Simulation summary

the study of a defect in HSE06 (with r2SCAN+rVV10's lattice and size correction) predicts that the Vac_O defect in Ca3CdO4 in Cmmm, No. 65 has a distance of the anion vacancy's deepest level from a band edge, by HSE06 of 2.10 eV and a defect's donor level by HSE06, below the conduction-band bottom of 1.63 eV.

the study of a defect in HSE06 (with r2SCAN's lattice and size correction) gives the Vac_N defect in Li7Zn4GaN6 in C222, No. 21 a distance of the anion vacancy's deepest level from a band edge, by HSE06 of 0.33 eV.

a hydrogen-like model (on r2SCAN's band mass) predicts that S vacancy in Er2S3 in Pnma (remark: a hydrogen-like estimate; 4f levels left out) has a distance of the anion vacancy's deepest level from a band edge, by HSE06 of 0.08 eV and a defect's donor level by HSE06, below the conduction-band bottom of 0.02 eV.